Calculated properties

[PET-OMAD-S (machine-learned potential)] WP (P-6m2), (11-20) surface, 8.0 Å film: γ_surf = 2.51 J m⁻²
[PBE] In2O3 (P3121), (0001) surface, 7.4 Å film: IP = 6.76 eV; vs experimental value: In2O3 (Ia-3): ionisation energy = 8.15 eV
[PBE+D3(BJ)] BiSb3Se2Te4 (Cm), atomically thin sheet, 1 layer: electron affinity χ = 4.31 eV
[PBEsol] Hf2CN (P4/mmm), Cl atom occupying a N lattice site, 1 in 8: density of states within about 0.4 eV of the Fermi energy = 0.234 states/eV per atom
[PBE] Zn2CdHgS4 (P-42m): v_L (polycrystal) = 4.223 km/s, transverse wave speed c_T in a polycrystalline solid = 2.127 km/s, Debye temperature Θ_D from the average sound velocity = 249.3 K
[LDA] Si3GeO8 (Cmmm), Bi atom occupying a Si lattice site (site 2 of 2), 1 in 6 (remark: doubtful): total magnetization of the cell = 0.351 μB, maximum atom-resolved spin moment = 0.058 μB
[BLYP+D3] In2SeS (R3m): Hill shear modulus = 16.11 GPa, Hill-averaged Young's modulus = 41.62 GPa, second-order elastic constant C11 = 63.44 GPa, second-order elastic constant C12 = 22.53 GPa, second-order elastic constant C13 = 19.15 GPa, second-order elastic constant C33 = 52.65 GPa
[PBEsol] Cd4SeTe3 (Pm), Al atom occupying a Cd lattice site (site 2 of 4), 1 in 16: substitutional energy = 0.66 eV